When C15H13NiS4 (space group No. 2) is calculated with r2SCAN+rVV10, the average volume per atom is 10.7 Å3/atom.

We ran r2SCAN on Ca3CuAl3Sn2 (space group No. 189) and found that its average volume per atom is 22.7 Å3/atom.